First-principles data

## LaAgZnGa2 (F222)
MACE-MPA-0 (machine-learned potential) results
cell volume per atom: 20.9 Å³/atom